Calculated properties

BEEF-vdW gives Sr₂AlFeO₆ (Fm3̄m, cubic) (remark: not the ground state; doubtful: the cell and its end members may not have kept one structure) a mixing energy relative to SrFeO₃ and SrAlO₃ in the Pm3̄m structure of -19.61 meV atom⁻¹.